1. Pd2Te3 (P-3m1): hybrid DFT (HSE06) electronic DOS in a window of about ±0.2 eV centered on the Fermi energy 0.469 states/eV per atom
2. Cu₂La₄O (I4/mmm), (100)-oriented surface, 12.3 Å film: DFT (r2SCAN) electronic DOS in a window of about ±0.2 eV centered on the Fermi energy 0.909 states/eV per atom